PBEsol ΔSCF on r²SCAN+rVV10 geometries run on pristine surface of amorphous InGaZnO4, C atom (in C6H15InN; bonded to 3 H and N; one of 2 alike) of reacted (3-dimethylaminopropyl)dimethylindium (split into C6H15InN (on O) and CH3 (on In)), at a coverage of 0.86/nm² (remark: its lab check passed, but had no case like this; one small patch, and a learned potential made the glass; other products may be lower) finished: core-level C 1s binding energy (from the vacuum level of the adsorbate-free surface, calibrated to one measured line) = 291.56 eV
r²SCAN ΔSCF on r²SCAN+rVV10 geometries run on a-SiO2 (4.1 OH/nm²), N atom (in C11H24HfN3; bonded to 2 C and Hf; one of 2 alike) of reacted HfCp(NMe2)3 (turned into C11H24HfN3 (with H from the slab, on O)), at a coverage of 0.69/nm² (remark: not checked against measurements; one small patch, and a learned potential made the glass; the surface is metastable, as it has a lower form; other products may be lower) finished: core-level N 1s binding-energy shift (relative to N bonded to 2 C and Hf in gaseous HfCp(NMe2)3) = -0.18 eV, initial-state part of the N 1s shift (relative to N bonded to 2 C and Hf in gaseous HfCp(NMe2)3) = 0.45 eV, final-state (screening) part of the N 1s shift (relative to N bonded to 2 C and Hf in gaseous HfCp(NMe2)3) = -0.63 eV